Simulation summary

formula  symmetry  case  theory  isotropic ¹³C hyperfine coupling a [MHz]  axial ¹³C hyperfine coupling b (A∥ = a + 2b) [MHz]  net spin on the atom (in its Voronoi cell) [electrons]
4H-SiC  P63mc  Mg on Si's site next to vanadium (V, which isn't a vacancy) on Si's site, 4H polytype, charge +1, spin 1, on the hexagonal site of Si and the quasi-cubic site of Si, about Cs symmetry, nucleus: C with 4 Si at 1.88 to 1.90 Å, 2.9 Å from the atom with the most spin, mean of 2 alike  DD-PBE0 on HSE06 geometries  4.40  3.16  0.058